DFT results

NiPt3Co2 in P1, no. 1 by HSE -> magnetic moment 1.00 μB per atom
Mo2NbHf3N6 in R3, no. 146 by HSE -> density of states within about 0.4 eV of the Fermi level 0.213 states/eV per atom
Zr6N6Te2S in P-31m by HISS (remark: doubtful) -> calculated band gap 0.53 eV
SnPt2La5 in Fmmm, no. 69 by r2SCAN+rVV10 -> density of states within about 0.4 eV of the Fermi level 0.928 states/eV per atom
Ni4CoFeS8 in I-4m2, no. 119, neutral S vacancy defect (next to 1 Fe and 3 Ni), 28-atom simulation cell by r2SCAN+rVV10 (remark: doubtful) -> density of states within about 0.4 eV of the Fermi level 0.439 states/eV per atom, spin polarisation near the Fermi level -46.76 %, net spin moment of the cell 5.58 μB, largest spin moment on one atom 3.188 μB
AlNi5As in P4/mmm, no. 123 by TASK -> density of states within about 0.4 eV of the Fermi level 0.326 states/eV per atom
Pb2NaCsBr6 in R3, no. 146, neutral Na self-interstitial, 30-atom simulation cell by optB86b-vdW (remark: doubtful: the moment doesn't fit the electron count, so bands are partly filled on this k-mesh) -> calculated widest gap near the Fermi level 2.553 eV, calculated gap between filled and empty levels 0.000 eV
Pt5Mn(010) surface in Cmmm, no. 65, 11.7 Å thick by PET-OMat-S (machine-learned potential) -> surface energy 1.76 J/m²
BiAsSe3 in R3m, no. 160, Sb incorporated on the As sublattice, 1 out of 7 by HSE (remark: doubtful: the cells may differ in a second way, such as a distortion that only some of them made, so their differences needn't come from the stated change) -> calculated widest gap near the Fermi level 1.114 eV, calculated gap between filled and empty levels 1.114 eV
AlGaNAs in P222_1, no. 17, Se incorporated on the As sublattice, 1 out of 8 by r²SCAN -> density of states within about 0.4 eV of the Fermi level 0.067 states/eV per atom
hexagonal NbB2, Ga incorporated on the Nb sublattice, Ga doping level: 12.5% by GGA-PBEsol -> density of states within about 0.4 eV of the Fermi level 0.370 states/eV per atom
B19 TiPd in Pmma, Hf substituting for Ti, 1 in 16 by HSE (remark: doubtful: the cells may differ in a second way, such as a distortion that only some of them made, so their differences needn't come from the stated change) -> density of states within about 0.4 eV of the Fermi level 0.656 states/eV per atom